LC-ωPBE-D3(BJ)/SMD//B3LYP-D4 gives H3O⁺-mediated Si–O bond hydrolysis in Si(OSiH3)F2–OSiH3 (SiO2 cluster model) in aqueous solution (1 extra explicit H2O, 1 M etchant, associative mechanism) (remark: this method missed its lab check; with so few waters the separated reactants lie too high, so the etchant seems too reactive) a ΔG(INT4) vs. separated reactants (adduct, 25 °C) of 88.0 kJ/mol, a ΔG of the fifth intermediate (adduct) vs. separated reactants at 25 °C of 87.1 kJ/mol, a G(TS4) − G(separated reactants) for Si-O cleavage at 25 °C of 90.4 kJ/mol and a G_rel of the product complex (25 °C, reference: infinitely separated reactants) of 61.6 kJ/mol.
r2SCAN+rVV10 predicts that the reaction Si-Si + H2 → Si-H + H-Si of one molecule with one Si-Si bond in amorphous Si40O70 cell representing SiOₓ at x = 1.75 (for a typical Si–Si bond of 2.35 Å, with 3 O and 1 Si neighbors on the attacked atom and 3 O and 1 Si on the leaving atom, whose other bonds make angles of 105°, 112° and 116° with this bond) (remark: barely checked against measurements; the glass is a bond-switching model; other bonds change too; probably about 0.2 eV too low, to judge by coupled cluster on molecules) has an energy of the activated complex relative to the free gas and the bare glass of 2.70 eV and a barrier height from the molecule's lowest-energy configuration adjacent to the bond of 2.80 eV.
DFT-r2SCAN predicts that an O atom (bonded to 4 In; 2.78 Å from the defect) at interstitial H (charge -1; as H on metal; nearest metals In at 1.8 Å, In at 1.8 Å, In at 3.2 Å, In at 3.5 Å and In at 3.6 Å) in amorphous In-Zn mixed oxide with a molar In-to-Zn ratio of 2:1 (remark: such values missed their lab check; a learned potential made the glass; usually not the lowest form at this charge; includes a lasting rearrangement of the glass) has a C_Q (e²qQ/h) of ¹⁷O of 3.03 MHz and an EFG asymmetry parameter η of 0.82.
transition-state theory on HSE06-D3(BJ)//r2SCAN+rVV10 with a ωB97M-V cluster correction predicts that the reaction O-SiH3* + Me2NNH2 → O-SiH2(NHNMe2)* + H2 (co-reactant's ligand exchange; following O-H* + SiH3(NiPr2) → O-SiH3* + HNiPr2; the grafted Si is bonded to one O of the surface) on low-cristobalite SiO2(101) carrying 4.9 single (Q³) SiOH groups per 100 Å² (1.63 nm² surface cell) (remark: r2SCAN+rVV10 missed its lab check on barriers) has a log10(kf/s⁻¹) at 300 °C starting from the adsorbed pre-reaction complex of -2.4 and a log10(kf/s⁻¹) at 400 °C starting from the adsorbed pre-reaction complex of -0.4.
r2SCAN with semicore states gives a Zn atom (bonded to 4 O at 1.94 to 1.97 Å) in amorphous Ga-Zn mixed oxide with a molar Ga-to-Zn ratio of 1:2 (defect-free, melt-quenched sample 5) (remark: such values missed their lab check; a learned potential made the glass) a ⁶⁷Zn quadrupolar coupling constant C_Q of -19.4 MHz.
r2SCAN+rVV10 gives the etch step (*Ge)2(*GeI)GeI + H2O(g) + H2O(g) → (*Ge)2(*GeI)Ge(OH) + HI(g) + H2O(g) (H2O replacing I, with a second H2O as the proton's relay) on Ge(100)-(2×1) passivated with one I per dimer atom (two per dimer) (surface unit cell of 1.28 nm²) a zero-point-energy correction to the reactant co-adsorption energy before reaction of 0.14 eV and a change in zero-point energy from the separated reactants to the separated products of -0.09 eV.
DFT-r2SCAN predicts that a Zn atom (bonded to 4 O; 3.97 Å from the defect) at interstitial H (charge -1; as H on metal; nearest metals In at 1.7 Å, Ga at 2.4 Å, Ga at 2.9 Å, In at 2.9 Å and In at 3.2 Å) in amorphous indium gallium zinc oxide with an atomic ratio of In:Ga:Zn = 3:1:1 (remark: not checked against measurements; a learned potential made the glass; usually not the lowest form at this charge; without the cell's charged background, about 0.2 eV higher per unit of positive charge; with the core hole its sign may differ) has an initial-state Zn 1s core-level shift (CLS) from the mean Zn binding energy in the defect-free film of -0.05 eV and an initial-state ΔBE(Zn 1s) vs. the same atom without the defect of -0.12 eV.
DFT-HSE06 predicts that a scandium-for-yttrium substitution in cubic yttrium(III) oxide (Ia-3) (Y site, CN = 6 (O), d_avg = 2.28 Å, M = 1 μB (q = +1), 0 μB (q = 0)) (remark: such energies were too low in their lab check) has a vertical emission energy for radiative capture of an electron by the defect in charge state +1 of 4.08 eV.